r²SCAN predicts that ScHfPtZn (space group No. 99) (remark: doubtful) has an electronic DOS in a window of about ±0.2 eV centered on the Fermi energy of 0.474 states/eV per atom and a Fermi velocity averaged over the Fermi surface of 4.165 10⁵ m/s. PBE0+SOC predicts that ordered Cd0.4Hg0.6Se (space group No. 160) has an average volume per atom of 29.0 Å3/atom. PET-OMat-S (machine-learned potential) gives Hf2ZrCo3Ni3Ga3 (space group No. 44) a formation energy from the elements of -0.48 eV/atom. r²SCAN predicts that BaIr2Cu (space group R3m) (-1.2% biaxial strain in the (0001) plane) has a lowest optical-branch frequency at the BZ center (negative for an imaginary mode) of 51.76 cm⁻¹. r²SCAN gives ScAgCd2 (space group Fm-3m) (+1.6% biaxial strain in the (111) plane) an average volume per atom of 20.1 Å3/atom. r²SCAN gives Sr2Ag2AsPO8 (space group No. 38) an average volume per atom of 14.6 Å3/atom. r²SCAN predicts that Zn3CoN (space group No. 123) (-2% uniaxial strain along [001]) has an average Poisson strain of 0.707 %. SCAN+rVV10 gives Te2AsPI2 (space group No. 6) an average volume per atom of 30.9 Å3/atom.